Substitutional indium on the iron site in B2 FeCo (1/16 substitution) was studied in PET-OMat-S (machine-learned potential), where its substitutional energy equals 0.7 eV. Within SevenNet-0 (machine-learned potential), substitutional fluorine on the oxygen site in Pb2K2O3 (I2_13) (1/12 substitution) is found to have a substitutional energy of -1.3 eV. Pb substituting for Zr in Zr3O (P6322) (1 in 18) was studied in PBEsol, where its substitutional energy equals 1.0 eV. Within r²SCAN-L, substitutional sulfur on the tellurium site in AlCuSeTe (Cc) (1/10 substitution) (remark: doubtful: it includes the strain energy of another functional's geometry) is found to have a substitutional energy of -0.9 eV.